First-principles data

LiNbRhTl (F-43m) by r²SCAN -> hole mass (harmonic mean over directions) 0.318 m_e
zinc silicon nitride (ZnSiN2) (R3m, #160) by TASK -> hole mass (harmonic mean over directions) 0.753 m_e
PbSnSSe (P2/m) by GAM (remark: doubtful) -> hole mass (harmonic mean over directions) 0.120 m_e
AsSe5F (P1, #1) by HSE06+D3(BJ) -> hole mass (harmonic mean over directions) 0.598 m_e, shear modulus (Hill average) 9.03 GPa, Young's modulus (Hill average) 22.76 GPa, highest zone-centre vibration of the computed cell 545.2 cm⁻¹, Poisson's ratio (Hill average) 0.260
NiNb2O6 (C2/m) by HSE06 (remark: doubtful) -> hole mass (harmonic mean over directions) 1.497 m_e
ordered Sn0.2Si0.8C (Imm2, #44) by r²SCAN -> hole mass (harmonic mean over directions) 0.575 m_e
Na2HgSiSe4 (I-42m, #121) by HISS -> hole mass (harmonic mean over directions) 1.054 m_e, shear modulus (Hill average) 6.95 GPa, Young's modulus (Hill average) 19.59 GPa, elastic constant C11 46.05 GPa, elastic constant C12 35.44 GPa, elastic constant C13 25.05 GPa
MgBeHg2Te4 (I-42m, #121) by PBEsol -> hole mass (harmonic mean over directions) 0.145 m_e, shear modulus (Hill average) 17.07 GPa, Young's modulus (Hill average) 45.35 GPa, elastic constant C11 61.16 GPa, elastic constant C12 37.93 GPa